DFT results

orthorhombic ZnSnN2 (space group Pna21) was studied in derived from HSE06, and from the study of doping limits (r2SCAN, against HSE06's band edges), where its doping-limit window width equals 1.49 eV.

Within derived from HSE06, and from the study of doping limits (r2SCAN, against HSE06's band edges), beryllium oxide (BeO) (space group F4̄3m) is found to have a doping-limit window width of 6.59 eV.

the calcium gallium phosphide Ca₃Ga₂P₄ (space group C2/c) was studied in derived from HSE06, and from the study of doping limits (r2SCAN, against HSE06's band edges), where its doping-limit window width equals 1.77 eV.

Within derived from HSE06, and from the study of doping limits (r2SCAN, against HSE06's band edges), LiInSi2O6 (space group C2/c) is found to have a doping-limit window width of 2.89 eV.

Within derived from HSE06, and from the study of doping limits (r2SCAN+rVV10, against HSE06's band edges), the mercury cadmium telluride Hg₃CdTe₄ (space group P4̄3m) is found to have a doping-limit window width of 1.15 eV.

Within derived from HSE06, and from the study of doping limits (r2SCAN, against HSE06's band edges), ZnTe (space group F-43m) is found to have a doping-limit window width of 2.35 eV.

zinc-blende InP (space group F-43m) was studied in derived from HSE06, and from the study of doping limits (r2SCAN, against HSE06's band edges), where its doping-limit window width equals 2.73 eV.

Within derived from HSE06, and from the study of doping limits (r2SCAN, against HSE06's band edges), AlN₃SiSr (space group P2₁) is found to have a doping-limit window width of 2.30 eV.

Cu₂S₃SeSiZn (space group P1) was studied in derived from HSE06, and from the study of doping limits (r2SCAN, against HSE06's band edges), where its doping-limit window width equals 0.73 eV.

rhombohedral aluminum carbide (space group R3̄m) was studied in derived from HSE06, and from the study of doping limits (r2SCAN, against HSE06's band edges), where its doping-limit window width equals 2.47 eV.

As₄GeSnZn₂ (space group I4̄) was studied in derived from HSE06, and from the study of doping limits (r2SCAN, against HSE06's band edges), where its doping-limit window width equals 1.24 eV.

Within derived from HSE06, and from the study of doping limits (r2SCAN+rVV10, against HSE06's band edges), Hg3BeSe4 (space group P-43m) is found to have a doping-limit window width of 1.27 eV.

the zirconium tin oxide ZrSnO₄ (space group Cmmm) was studied in derived from HSE06, and from the study of doping limits (r2SCAN, against HSE06's band edges), where its doping-limit window width equals 3.56 eV.

GeSiS4 (space group I-4) was studied in derived from HSE06, and from the study of doping limits (r2SCAN+rVV10, against HSE06's band edges), where its doping-limit window width equals 3.01 eV.

K2Zn2O3 (space group P21/c) was studied in derived from HSE06, and from the study of doping limits (r2SCAN, against HSE06's band edges), where its doping-limit window width equals 3.21 eV.

Cu2MgSiS4 (space group I-42m) was studied in derived from HSE06, and from the study of doping limits (r2SCAN+rVV10, against HSE06's band edges), where its doping-limit window width equals 0.96 eV.

praseodymium indate perovskite was studied in derived from HSE06, and from the study of doping limits (r2SCAN, against HSE06's band edges), where its doping-limit window width equals 3.31 eV.

Within derived from HSE06, and from the study of doping limits (r2SCAN, against HSE06's band edges), InNOZn (space group Pca2₁) is found to have a doping-limit window width of 1.01 eV.

AsInSe (space group Pnma) was studied in derived from HSE06, and from the study of doping limits (r2SCAN+rVV10, against HSE06's band edges), where its doping-limit window width equals 1.39 eV.

Ag₂AsCuO₄ (space group P1) was studied in derived from HSE06, and from the study of doping limits (r2SCAN, against HSE06's band edges), where its doping-limit window width equals 1.33 eV.

ZnSiAsP (space group I212121) was studied in derived from HSE06, and from the study of doping limits (r2SCAN, against HSE06's band edges), where its doping-limit window width equals 1.85 eV.

ScSbS3 (space group Pnma) was studied in derived from HSE06, and from the study of doping limits (r2SCAN+rVV10, against HSE06's band edges), where its doping-limit window width equals 1.20 eV.

Within derived from HSE06, and from the study of doping limits (r2SCAN, against HSE06's band edges), the titanium tin oxide Ti₂SnO₆ (space group P4₂/mnm) is found to have a doping-limit window width of 2.03 eV.

Within derived from HSE06, and from the study of doping limits (r2SCAN+rVV10, against HSE06's band edges), In₄PSb₃ (space group Pmm2) is found to have a doping-limit window width of 1.69 eV.